Simulation summary

reaction H2O* + O* → 2 OH* on Ru/Si-terminated CsCl-type RuSi(110) precovered with 14.4 Si per nm², 0.97 nm² cell; optB88-vdW//rev-vdW-DF2 (remark: the same calculation in rev-vdW-DF2 missed its lab check on clean surfaces' barriers; the surface itself rearranges; it binds differently on the clean surface); energy of the transition state less that on the clean surface, both relative to the gas: -1.04 eV
fluorinated bixbyite In2O3(111), with 3.4 bridging F per nm², recoil ejection of InF from the surface, kick along the outward normal to the group InF as a whole with ligands that it shared with its neighbours, which has 3 In-O, 2 In-F and 2 F-In bonds to the surface and whose In lies 1.50 Å below the highest atom, 1.78 nm² cell at 0 K; RPBE on r2SCAN geometries (remark: not checked against measurements); frozen-atom removal energy (to take neutral InF far away with every atom frozen): 7.45 eV
wurtzite GaN (P63mc), Ca on Ga's site next to a vacancy of N, charge +1, spin 1/2, about Cs symmetry, nucleus: Ga with 4 N at 1.93 to 1.99 Å, 3.04 Å from the atom with the most spin, mean of 2 alike; DD-PBE0 on HSE06 geometries (remark: rough, as it's sensitive to the k-mesh; the isotropic part lacks core polarization); isotropic ⁶⁹Ga hyperfine coupling a: 31.5 MHz; axial ⁶⁹Ga hyperfine coupling b (A∥ = a + 2b): 1.77 MHz
the reaction Al(iPr-amd)Cl* → Al(iPr-amd)* + Cl* on Al-terminated Ni2Al3(10-11), iPr-amd: N,N'-diisopropylacetamidinate; optB88-vdW//rev-vdW-DF2 (remark: the same calculation in rev-vdW-DF2 missed its lab check); activation barrier from the adsorbed reactant: 1.09 eV
clean silicon (001) 2×1 surface under an equibiaxial in-plane strain of −1.5%, neutral N atom on Si's site, 2.29 nm² cell; rev-vdW-DF2//r2SCAN+rVV10 (remark: r2SCAN+rVV10 missed its lab check; includes a rearrangement of the surface; the dopant has lost some of that site's bonds); segregation energy from the ninth atomic layer to the second atomic layer (negative if favourable): -0.95 eV
indium gallium zinc oxide InGaZnO<sub>4</sub> (P2/m), hafnium atom occupying an indium lattice site paired with a zinc-on-gallium antisite defect, Ga and Zn ordered in rows, charge +1, spin 1/2, on the In site with 6 O at a mean 2.19 Å, about Cs symmetry, nucleus: In with 6 O at 2.15 to 2.25 Å, 3.14 Å from the atom with the most spin; r2SCAN on HSE06 geometries (remark: the isotropic part lacks core polarization); isotropic ¹¹⁵In hyperfine coupling a: -15.5 MHz; axial ¹¹⁵In hyperfine coupling b (A∥ = a + 2b): -0.34 MHz
Pd-Al compound Pd<sub>2</sub>Al<sub>3</sub> (P-3m1), nitrogen interstitial, having pushed one Pd off its site; r2SCAN (remark: not checked against measurements; a lower pair with a displaced host atom isn't counted); formation energy relative to that of N's most stable site (extreme Pd-rich limit, where a native defect costs no energy): 0.00 eV; formation energy relative to that of N's most stable site (extreme Al-rich limit, where a native defect costs no energy): 0.70 eV; formation energy relative to that of N's most stable site (chemical potentials midway between their two extremes): 0.17 eV
amorphous ternary oxide containing indium and zinc in a mole ratio of 1 to 5, Zn atom (neighbours O at 1.92, 1.94 and 1.95 Å; H at 1.71 Å; nearest metal Zn at 2.92 Å; 1.71 Å from the defect) at interstitial H (charge -1; as H on metal; nearest metals Zn at 1.7 Å, Zn at 1.7 Å, Zn at 1.7 Å, Zn at 3.3 Å and Zn at 3.4 Å); HSE06 ΔSCF on r2SCAN geometries (remark: not checked against measurements; a learned potential made the glass; usually not the lowest form at this charge; without the cell's charged background, about 0.2 eV higher per unit of positive charge); core-level Zn 2p binding-energy shift (relative to its element's mean in the defect-free film): -0.30 eV
free-standing wurtzite (P6_3mc) AlN(0001) slab with 7 cation layers, 2×2 cell, with 3 × (OH⁻ added on the positive face and H⁺ added on the negative face), doped with 1 Sc for Al per 33 Å² cell, dopants in the outermost cation layer at the polarization's negative face; r2SCAN+rVV10 (remark: not checked against measurements); mean change on doping in the bond vectors of cation layer 1 (counted from the polarization's positive face): 0.00 Å; mean change on doping in the bond vectors of cation layer 2 (counted from the polarization's positive face): 0.00 Å; mean change on doping in the bond vectors of cation layer 3 (counted from the polarization's positive face): 0.00 Å; mean change on doping in the bond vectors of cation layer 4 (counted from the polarization's positive face): 0.00 Å; mean change on doping in the bond vectors of cation layer 5 (counted from the polarization's positive face): 0.02 Å; mean change on doping in the bond vectors of cation layer 6 (counted from the polarization's positive face): 0.04 Å
α-cristobalite SiO2(101) with 4.9 single silanols per nm², band of the C-C stretch of CH3 bonded to C (mixed with the skeletal bend at C bonded to three C and Hf; 2 modes per cell) at the reacting site after the step O-H* + Hf(MeCp)2Me(OMe) → O-Hf(MeCp)2Me* + MeOH, 1.6 nm² cell; r2SCAN+rVV10 (remark: not checked against measurements; the product may have lower forms); infrared intensity (per cell, field normal to the surface): 0.5 km/mol
Ga substituting for Hf near the a-HfO<sub>2</sub>/a-InGa<sub>3</sub>Zn<sub>2</sub>O<sub>8</sub> interface, 6.1 Å into the amorphous HfO2 from interface 1, at a site bonded to 7 O; HISS (remark: one site in one model; a metastable level in HSE06; includes a wider rearrangement of the stack; involves a charge at which the stack's own anions bond to each other; the same calculation in HSE06 missed its lab check); transition level above valence band of amorphous InGa3Zn2O8 (+1/0): 2.59 eV
rhombohedral LaAlO<sub>3</sub>, chromium atom occupying an aluminum lattice site, in its lowest form at each charge; HSE06 (remark: rough, as the host's stress is far from linear; the supercell may bias an open shell's anisotropy; not checked against measurements); transition level above the valence band top at a hydrostatic volume change of -1.5% (+2/+1): 0.461 eV; transition level above the valence band top at a hydrostatic volume change of +1.5% (+2/+1): 0.447 eV; transition level above the valence band top at +2% biaxial strain in the (001) plane (+2/+1): 0.350 eV; transition level above the valence band top at -1% strain under uniaxial stress along [100] in the most favourable orientation (+2/+1): 0.376 eV; transition level above the valence band top at +1% strain under uniaxial stress along [100] in the most favourable orientation (+2/+1): 0.425 eV
dissociation of adsorbed CH into C* and H* on Ir(100); r2SCAN+rVV10//rev-vdW-DF2 (remark: not checked against measurements); reaction energy (each species adsorbed separately): 0.01 eV
the gas-phase protolysis SiBr2Cl2 + HCl → SiBrCl3 + HBr; PW6B95-D3(BJ)//ωB97X-D3(BJ) (remark: the same calculation in ωB97M-V missed its lab check on activation energies); activation enthalpy at 298 K (from separated reactants, singlet path): 155.0 kJ/mol
amorphous Si2N2O with 1.7 NH2, 3.4 OH and 3.4 NH per nm², C atom (bonded to H and 2 C) of intact adsorbed hexafluoroacetylacetone (enol), coverage 0.85 per nm²; r2SCAN+rVV10 (remark: one small patch, and a learned potential made the glass; the surface is metastable, as it has a lower form; at best metastable, as a reacted form is lower); bond length C-H: 1.08 Å; shortest bond length C-C: 1.34 Å; longest bond length C-C: 1.48 Å; height above the adsorbate-free surface's top heavy atom: 1.2 Å
MoO<sub>2</sub>I<sub>2</sub> on Mo(321) with 12.6 preadsorbed NH per nm², 1.11 nm² cell; rev-vdW-DF2 (remark: it may split as it lands); shortest bond from adsorbate Mo to surface Mo: 2.59 Å; shortest bond from adsorbate I to surface Mo: 2.88 Å; shortest bond from adsorbate O to surface Mo: 2.02 Å; longest Mo-I bond length within the adsorbate: 2.86 Å; longest Mo-O bond length within the adsorbate: 2.06 Å